{"formula": "BaCF", "sg": "C2/m", "case": "+1.2% biaxial strain in the (001) plane", "xc": "BEEF-vdW", "energy difference ΔE with respect to the unstrained lattice [meV/atom]": 1.120, "average in-plane stress (tensile positive) [GPa]": 0.771}
{"formula": "GaAl5PAs5", "sg": "P3m1", "case": "-1.2% biaxial strain in the (0001) plane", "xc": "PBEsol", "energy difference ΔE with respect to the unstrained lattice [meV/atom]": 3.432, "average in-plane stress (tensile positive) [GPa]": -2.081}